DFT results

orthorhombic CsPbBr<sub>3</sub> (space group #62), +1.2% biaxial strain parallel to (001) by PBE0 -> computed E<sub>g</sub> (direct) 4.522 eV
Sn3 Y1 (space group #225), at the lattice parameters of YCd<sub>3</sub> by SevenNet-0 (machine-learned potential) -> single-crystal elastic constant C11 77.92 GPa, single-crystal elastic constant C12 106.3 GPa, single-crystal elastic constant C44 9.21 GPa